Simulation summary

With PET-OMat-S (machine-learned potential), we obtain for MnAu₅ (space group P6̄2m, hexagonal) (+4.5% shear strain between [0001] and [1-100]) a softest optical mode frequency at q = 0 (negative if unstable) of 47.90 cm^-1.
Calculations on AlB2-type zirconium boride with hybrid DFT (HSE06) yield a softest optical mode frequency at q = 0 (negative if unstable) of 469.7 cm^-1.
With DFT (PBEsol), we obtain for GaAl₃Sb₃As (space group Pmm2, orthorhombic) (+0.75% biaxial strain in the (100) plane) a softest optical mode frequency at q = 0 (negative if unstable) of 57.59 cm^-1.
Calculations on TiWS₂Te₂ (space group P3m1, trigonal) with r2SCAN+rVV10 yield a softest optical mode frequency at q = 0 (negative if unstable) of 22.82 cm^-1.
Calculations on yuanjiangite (AuSn) (+1% uniaxial strain along [0001]) with HSE12 yield a softest optical mode frequency at q = 0 (negative if unstable) of 53.34 cm^-1.
Calculations on rocksalt zirconium(IV) carbide (space group Fm3̄m, cubic) (-2% uniaxial strain along [111]) with rev-vdW-DF2 yield a softest optical mode frequency at q = 0 (negative if unstable) of 424.3 cm^-1.
With DFT (r2SCAN), we obtain for LuScAs₂O₈ (space group I4̄m2, tetragonal) (+3% shear strain between [001] and [100]) a softest optical mode frequency at q = 0 (negative if unstable) of 90.97 cm^-1, a mean clamped-ion dielectric constant of 3.644 and a zero-frequency electronic refractive index (directional average) of 1.909.
Calculations on BiSb3STe5 (space group Pm) (-1.2% uniaxial strain along [001]) with SevenNet-0+D3(BJ) (machine-learned potential) yield a softest optical mode frequency at q = 0 (negative if unstable) of 34.00 cm^-1.